Computed values

Compound  System  Theory  Remark  Isotropic ¹¹⁹Sn hyperfine coupling constant A_iso [MHz]  Anisotropic part (A∥ − a)/2 of the ¹¹⁹Sn hyperfine interaction [MHz]
rutile SnO2  Co(Sn), charge 0, spin 1/2, about D2h symmetry, nucleus: Sn with 6 O at 2.05 to 2.08 Å, 3.15 Å from the atom with the most spin, mean of 2 alike  PBEsol on HSE06 geometries  the isotropic part lacks core polarization  70.9  -0.67
monoclinic HfO2  Sn(Hf)–Nb(Hf) complex, charge 0, spin 1/2, about C1 symmetry, nucleus: Sn with 7 O at 2.03 to 2.36 Å, part of the defect, 3.4 Å from the atom with the most spin  r2SCAN on HSE06 geometries  the isotropic part lacks core polarization  -2160  -9.62